{"formula": "zircon-type hafnium orthosilicate", "case": "Tiᵢ defect, most stable configuration on the diffusion path", "xc": "r2SCAN meta-GGA", "remark": "not checked against measurements", "ΔV_rel (q = +2, EF = EV) [Å³]": 11.6, "relaxation volume for q = +2, EF at the CBM [Å³]": 19.6}